| Crystal | Symmetry | System | Functional | Remark | Result |
|---|---|---|---|---|---|
| 4H-SiC | P63mc | C on Si's site next to F on C's site, 4H polytype, charge 0, spin 1/2, on the hexagonal site of Si and the quasi-cubic site of C, about Cs symmetry, nucleus: C with 1 C at 1.57 Å and 3 Si at 1.90 to 1.95 Å, 1.57 Å from the atom with the most spin, mean of 2 alike | PBEsol on HSE06 geometries | - | isotropic ¹³C hyperfine coupling constant -10.6 MHz; ¹³C anisotropic hyperfine parameter b (A∥ = a + 2b) 2.19 MHz; Voronoi spin population of the atom 0.026 electrons |
| cubic diamond (carbon) | - | substitutional rhenium (Re_{C}), charge 0, spin 1/2, about D2d symmetry, nucleus: C with 4 C at 1.52 to 1.54 Å, 5.06 Å from the atom with the most spin, mean of 4 alike | r2SCAN on HSE06 geometries | in a test radical the isotropic part was over 25% off the all-electron value | isotropic ¹³C hyperfine coupling constant 2.79 MHz; ¹³C anisotropic hyperfine parameter b (A∥ = a + 2b) 0.25 MHz |